First-principles data

Task: estimate the DFT (r2SCAN) result for SbBO$_4$ (I4$_1$/amd, tetragonal).
Answer: specific heat at constant volume at 298 K 0.459 kJ/(kg K)